Computed values

We ran r2SCAN meta-GGA on orthorhombic niobium silicide NbSi (space group #62) and found that its near-Fermi-level density of states (DOS, window half-width ≈ 0.2 eV) is 0.514 states/eV per atom and its ΔE relative to Cmcm is 18.33 meV per atom.
We ran GGA-PBEsol on Cs4BaSr3Bi4 (space group I-42m) (+0.8% biaxial strain in the (001) plane) and found that its strain-induced change in total energy is 0.396 meV per atom and its mean in-plane stress (negative in compression) is 0.159 GPa.
We ran TPSS on CsRbPb2STe2 (space group Cm) and found that its formation energy per atom is -0.71 eV/atom.
When SmRh3B (space group Pm-3m) is calculated with HISS, the net magnetic moment μ is 0.85 μB per atom.
We ran GGA-PBEsol on monoclinic Ge₄S₂SeTe (space group #8) (P = 2 GPa) (remark: doubtful: the gap is so narrow that the bands may be crossed or inverted) and found that its computed band gap E_g is 0.07 eV.
When triclinic cesium bismuth oxide Cs₂Bi₂O₅ (space group #1) (-2.25% [100] uniaxial strain) is calculated with r2SCAN meta-GGA (remark: doubtful: this method may have relaxed the cell to another structure than the given one), the computed band gap E_g is 2.37 eV.
When monoclinic MgCdSi₂Sb₂P₂ (space group #5) is calculated with GGA-PBEsol, the m_h* (harmonic average over directions) is 0.203 m0, the modulus of rigidity (Hill average) is 26.67 GPa, the Young's modulus (Voigt–Reuss–Hill average) is 69.46 GPa, the ω_max(Γ) of the simulation cell is 436.0 cm⁻¹, the mixing enthalpy with respect to I4̄ MgCdSi₂P₄ and I4̄ MgCdSi₂Sb₄ is 47.12 meV per atom and the polycrystalline Poisson's ratio ν (Hill average) is 0.302.
When orthorhombic Bi₄Se₃O₄ (space group #38) is calculated with HSE03, the average electron effective mass is 0.43 m0.
We ran GGA-PBEsol on orthorhombic MgAg₂SiSe₄ (space group #31) and found that its shear sound speed (polycrystalline) is 1.692 km/s and its Debye temperature Θ_D from the average sound velocity is 195.8 K.
When BaAuSn (space group P-6m2) is calculated with SevenNet-0 (machine-learned potential), the bulk modulus B is 42 GPa.
When unstrained AlPO4 (phase not stated) is measured, the optical gap is 8.1 eV. When cristobalite-type AlPO4 (space group I-4) (+1.5% uniaxial strain along [100]) is calculated with HSE06 hybrid DFT, the computed band gap E_g is 7.46 eV.
When hexagonal delafossite YCuO₂ is calculated with HSE06+BSE, the E_b (lowest direct exciton) is 0.842 eV and the refractive index n at 589 nm with electron-hole interaction is 2.415.
We ran r2SCAN+D4 on tetragonal Ga₂SiS (space group #122) (+2% [100] uniaxial strain) and found that its lowest zone-center optical phonon frequency (negative if imaginary) is 83.55 cm⁻¹, its relative permittivity ε_r (electronic contribution, averaged over directions) is 10.22 and its zero-frequency electronic refractive index (directional average) is 3.197.
When C14 Be₂Mo is calculated with r2SCAN+D3(BJ)-ATM, the computed band gap E_g is 0.00 eV.
We ran SG4 on orthorhombic tin carbide Sn₇C₃ (space group #44) and found that its cell volume per atom is 21.9 Å³/atom.
When tetragonal PtPd₂Ga intermetallic (space group #123) is calculated with HSE06 hybrid DFT, the formation energy per atom is -0.59 eV/atom.
We ran GGA-PBEsol on cubic YGdAl₄ intermetallic (space group #216) and found that its cell volume per atom is 19.9 Å³/atom.
We ran GGA-PBEsol on orthorhombic Al₃PAs₂ (space group #44) and found that its bulk modulus B is 77 GPa.
When triclinic Sr₂B₂S₅ (space group #1) is calculated with GGA-PBEsol, the relative permittivity ε_r (electronic contribution, averaged over directions) is 4.281 and the zero-frequency electronic refractive index (directional average) is 2.069.
We ran OFR2 on tetragonal AlB₂N₃ (space group #115) and found that its cell volume per atom is 7.3 Å³/atom.
We ran GGA-PBEsol on monoclinic ZrTaWMo intermetallic (space group #6) and found that its formation energy per atom is 0.05 eV/atom.
When cubic magnesium cadmium selenide MgCd₃Se₄ (space group #215) is calculated with HSE06 hybrid DFT, the computed band gap E_g is 2.01 eV.
We ran PET-MAD-S 1.6 (machine-learned potential) on tetragonal Pb₂SnGeP₄ (space group #82) (remark: without LO-TO splitting) and found that its highest phonon wavenumber at q = 0 (without LO–TO splitting) is 345 cm⁻¹.
We ran GGA-PBEsol on triclinic Na₂BeGeSe₃S (space group #1) (remark: doubtful: two programs disagree under PBEsol) and found that its cell volume per atom is 22.8 Å³/atom.